Calculations on diffusion of the pair of substitutional Ni and a vacancy on Ti sites along the (131) twin boundary in C54 TiSi2 (with a the shortest axis and c the longest) with PBEsol (remark: not checked against measurements) yield a segregation energy from the same defect in bulk TiSi2 (negative if bound) of -1.38 eV.
With r²SCAN, we obtain for diffusion of the interstitial C along the coherent interface of C54 TiSi2(001) with O-terminated α-quartz SiO2(0001) (matched at 1:1 surface cells, rotated by 0.1°, SiO2 strained by -2.9% and -3.4%, with a the shortest axis and c the longest) (remark: this method missed its lab check; an idealized interface) a segregation energy from the same defect in bulk TiSi2 (negative if bound) of -1.95 eV.
Calculations on diffusion of the Ti self-interstitial along the coincidence interface of C54 TiSi2(001) with Ru(0001) (matched at 1:3 surface cells, rotated by 29.9°, Ru strained by 2% and 1.4%, with a the shortest axis and c the longest) with RPBE (remark: the same calculation in r2SCAN missed its lab check; an idealized interface; metastable, as the host can rebuild around the defect; the defect's lowest form includes an antisite, and might come apart) yield a segregation energy from the same defect in bulk TiSi2 (negative if bound) of -0.33 eV.